According to transition-state theory on rev-vdW-DF2//r2SCAN+rVV10, the reaction C4H9S* → C4H8 + SH* at a full inhibitor layer of butanethiol (bound by BuSH → C4H9S* + ½ H2; 5.4 per nm²) on bare Pt(111) (1.67 nm² cell) (remark: r2SCAN+rVV10 missed its lab check on layers' densities and losses; a higher saddle may lie on the way; the reference surface relaxed to a lower form; with estimated vibrations) has a kB T² d ln k_fwd/dT at 250 °C of 1.54 eV and a log10[k₊ (s⁻¹)] for the forward reaction at 250 °C of -1.9.